DFT-r2SCAN predicts that Ti2MnNiRh2Al2 (P-4m2) has a ΔHf of -0.77 eV/atom.